Calculated properties

DFT-PBEsol gives Sn3GeO8 (I-42m) (+2.4% biaxial strain in the (001) plane, other dimensions held) a ⟨dNN⟩ of 1.968 Å, a minimum distance from O to its nearest neighbors of 1.812 Å and a maximum distance from O to its first-shell neighbors of 2.236 Å.

DFT-PBEsol gives RuIr3Ni2 (P3m1) a mean atomic volume of 12.9 A^3/atom.

DFT (LDA) gives hafnium trichloride (No. 193) (remark: doubtful: the k-mesh, or the interpolation on it, may be too coarse) a Fermi-level density of states of 0.363 states/eV per atom.

DFT-PBEsol predicts that WAs (No. 109) (cell parameters taken from TaAs) has an elastic tensor component C13 of 121.0 GPa, an elastic tensor component C33 of 211.4 GPa and an elastic tensor component C44 of 73.56 GPa.

DFT-PBE predicts that AlWN (No. 129) has a mean atomic volume of 12.5 A^3/atom.

PET-MAD-S 1.6 (machine-learned potential) predicts that KZn2Ga (F-43m) (remark: without LO-TO splitting) has a highest phonon wavenumber at q = 0 (without LO–TO splitting) of 206 1/cm.

PET-OMat-S (machine-learned potential) gives Rb2InGaSe4 (I-42m) a mean atomic volume of 31.2 A^3/atom.

DFT-PBE predicts that Co9TiTa2 (No. 164) (uniaxial strain ∥ [0001]: +2.4%) has a mean atomic volume of 12.0 A^3/atom.

DFT-PBEsol gives SiGe (No. 156) (pressurized to 2 GPa) a hole effective mass mh* harmonically averaged over directions of 0.157 mₑ.

DFT-PBE gives Sb (Im-3m) (remark: doubtful) a D(E) averaged from about 0.4 eV below to about 0.4 eV above EF of 0.592 states/eV per atom.

MACE-MPA-0 (machine-learned potential) predicts that KNiS6I (P312) (remark: doubtful: it relaxed to a cell whose proportions differ from the given one's by over 8%) has a lowest q = 0 optical phonon frequency ν_opt (minus sign if imaginary) of -163.4 1/cm.

DFT-PBEsol gives a 2D sheet of indium monotelluride (cell parameters taken from InSe) a ⟨dNN⟩ of 2.764 Å, a distance between the outermost atomic planes of 5.848 Å and an average of the 3 shortest interatomic distances from the Te site of 2.779 Å.

HSE06@PBE predicts that cubic Li3Bi (Fm-3m) has a calculated lowest direct bandgap of 1.575 eV.

DFT-r2SCAN predicts that a 2D sheet of InAl5Te3Se3 (both in-plane lattice constants changed by +2%) (remark: doubtful) has an electron affinity (EA) of 3.67 eV.

DFT-r2SCAN predicts that Sc2SnTe4 (No. 119) has a density of 5.455 g cm⁻³, a ⟨dNN⟩ of 2.911 Å, an a of 6.042 Å, a c of 11.99 Å and an average of the 6 shortest interatomic distances from the Sc site of 2.979 Å.

DFT-PBEsol predicts that KBaI3 (P4/mbm) has a calculated energy gap of 3.26 eV.

MACE-MPA-0+D3(BJ) (machine-learned potential) predicts that TlCsBrF2 (No. 44) (uniaxial strain ∥ [001]: +1%) has a mean atomic volume of 27.9 A^3/atom.

DFT (LDA) gives Al3N2Sb (No. 156) a formation enthalpy of -1.06 eV per atom.

PBE+D3(BJ) predicts that CuSbCl4 (P2/m) has a formation enthalpy of -0.70 eV per atom.

PET-OMAD-S (machine-learned potential) predicts that CuLuSrS3 (No. 63) (-1.5% equibiaxial strain in (001)) has an elastic strain energy of 4.107 meV/atom and a ⟨σ∥⟩ (tension positive) of -2.175 GPa.

DFT-HSE06 gives HgCdK2Cl6 (No. 123) a calculated energy gap of 1.16 eV.

DFT-PBE gives Cu4NaS3 (No. 123) a calculated energy gap of 0.00 eV.

LAK predicts that SnPdCuAg (No. 216) has a calculated energy gap of 0.00 eV.

DFT-r2SCAN predicts that wurtzite magnesium telluride (No. 186) (+1% equibiaxial strain in (0001)) has an electron effective mass of 0.19 mₑ.

SevenNet-l3i5 (machine-learned potential) predicts that thoria (No. 141) has a formation enthalpy of -3.70 eV per atom. Experiment gives ThO2 (thorianite, Fm-3m) a formation enthalpy of -1226.4 kJ/mol (298 K).

DFT-r2SCAN gives yttrium metaborate (No. 72) (under biaxial strain of +2.4% in the (100) plane, other dimensions fixed) a hole effective mass mh* harmonically averaged over directions of 2.225 mₑ, an elastic strain energy of 15.39 meV/atom and a ⟨σ∥⟩ (tension positive) of 9.845 GPa.

DFT-PBE gives Ta3Al3N8 (No. 174) a mean atomic volume of 14.2 A^3/atom.

DFT-HSE06 gives CuMnVF6 (P42nm) a magnetic moment per atom of 0.78 Bohr magnetons per atom.

WC gives ZrHfCo4Si4 (No. 12) (+1% equibiaxial strain in (010)) a D(E) averaged from about 0.2 eV below to about 0.2 eV above EF of 0.529 states/eV per atom.

DFT-PBEsol predicts that Sn2Cu3Ni2Co (No. 6) (uniaxial strain ∥ [100]: -3%) has a mean atomic volume of 12.9 A^3/atom.

PW91 predicts that Ti3SrCa2O9 (No. 65) (pressurized to 4 GPa) has a calculated lowest direct bandgap of 2.305 eV.

DFT-PBEsol predicts that Bi2Mg2Sr (No. 164) (uniaxial strain ∥ [11-20]: +2.4%) has a mean atomic volume of 31.7 A^3/atom.